Computed values

## pseudowollastonite-type strontium germanate [C2/c, #15]
r²SCAN with the gap of HSE06, with independent particles results
imaginary part of the film's refractive index at 193 nm: 0.18
optical constant n of the film at a wavelength of 193 nm: 2.00

## HgCaSr$_3$ [Cm, #8]
r²SCAN, with independent particles results
imaginary part of the film's refractive index at 193 nm: 1.14
optical constant n of the film at a wavelength of 193 nm: 0.85
film thickness required to reach an optical density of 3 at 193 nm: 99 nm

## RbMg4Bi3 [P4/mmm]
r²SCAN+rVV10 with the gap of HSE06, with independent particles results
imaginary part of the film's refractive index at 193 nm: 1.96
optical constant n of the film at a wavelength of 193 nm: 0.76

## Co$_2$Nd$_5$O$_{12}$ [C2/m, #12]
r²SCAN, with independent particles results
imaginary part of the film's refractive index at 193 nm: 0.79
optical constant n of the film at a wavelength of 193 nm: 2.21

## Mg3WN4 [Pmn21]
r²SCAN with the gap of HSE06, with independent particles results
imaginary part of the film's refractive index at 193 nm: 1.10
optical constant n of the film at a wavelength of 193 nm: 2.59

## AlFeCa$_2$PO$_3$ [P4/nmm, #129]
r²SCAN, with independent particles results
imaginary part of the film's refractive index at 193 nm: 0.80
optical constant n of the film at a wavelength of 193 nm: 2.05
film thickness required to reach an optical density of 3 at 193 nm: 131 nm

## Sc$_4$LaTe$_6$ [Cmcm, #63]
r²SCAN, with independent particles results
imaginary part of the film's refractive index at 193 nm: 1.98
optical constant n of the film at a wavelength of 193 nm: 1.70
film thickness required to reach an optical density of 3 at 193 nm: 54 nm

## A15 V$_3$Ge [Pm-3n, #223]
r²SCAN, with independent particles results
imaginary part of the film's refractive index at 193 nm: 2.14
optical constant n of the film at a wavelength of 193 nm: 1.81
film thickness required to reach an optical density of 3 at 193 nm: 50 nm

## ordered Sn$_{0.75}$Ge$_{0.25}$ [P-4m2, #115]
r²SCAN, with independent particles results
imaginary part of the film's refractive index at 193 nm: 2.07
optical constant n of the film at a wavelength of 193 nm: 0.64

## Gd$_4$SiS$_3$ [I4/mmm, #139]
r²SCAN, with independent particles results
imaginary part of the film's refractive index at 193 nm: 1.62
optical constant n of the film at a wavelength of 193 nm: 2.08

## Co$_8$MnHf$_3$ [R3m, #160]
r²SCAN, with independent particles results
imaginary part of the film's refractive index at 193 nm: 2.16
optical constant n of the film at a wavelength of 193 nm: 1.38
film thickness required to reach an optical density of 3 at 193 nm: 51 nm

## MgCu$_2$GeTe$_4$ [I-42m, #121]
r²SCAN+rVV10 with the gap of HSE06, with independent particles results
imaginary part of the film's refractive index at 193 nm: 2.16
optical constant n of the film at a wavelength of 193 nm: 2.21

## GeSb$_4$Se$_4$ [P-3m1, #164]
r²SCAN+D4, with independent particles results
imaginary part of the film's refractive index at 193 nm: 1.53
optical constant n of the film at a wavelength of 193 nm: 0.84

## 3R-calcium disilicide
r²SCAN, with independent particles results
imaginary part of the film's refractive index at 193 nm: 2.24
optical constant n of the film at a wavelength of 193 nm: 1.00

## HfCuNaSe$_3$ [Pnma, #62]
r²SCAN with the gap of HSE06, with independent particles results
imaginary part of the film's refractive index at 193 nm: 1.66
optical constant n of the film at a wavelength of 193 nm: 2.38

## quadruple perovskite calcium copper titanate
r²SCAN with the gap of HSE06, with independent particles results
imaginary part of the film's refractive index at 193 nm: 1.52
optical constant n of the film at a wavelength of 193 nm: 2.28
film thickness required to reach an optical density of 3 at 193 nm: 68 nm